Simulation summary

Compound & Space group & Method & SOC-corrected r2SCAN band gap [eV] & experimental value \\
\hline
VN3S2Br2 & P-1 & r2SCAN+SOC & 0.79 & - \\
rubidium magnesium zirconium selenide Rb$_2$MgZr$_2$Se$_6$ & C2/m & r2SCAN+SOC & 1.34 & - \\
AgTa3O8 & Ibam & r2SCAN+SOC & 2.44 & - \\
rubidium lanthanum beryllium fluoride RbLaBe$_2$F$_8$ & R$\bar{3}$ & r2SCAN+SOC & 5.98 & - \\
magnesium oxide & P3m1 & r2SCAN+SOC & 4.28 & MgO (phase not stated): band gap = 7.8 eV (bulk value, approximate) \\
francium nickel sulfide Fr$_2$Ni$_3$S$_4$ & Fmmm & r2SCAN+SOC & 1.14 & - \\
sodium titanium oxide Na$_4$Ti$_5$O$_{12}$ & C2/m & r2SCAN+SOC & 3.37 & - \\
BZBP & Pmn2$_1$ & r2SCAN+SOC & 5.57 & - \\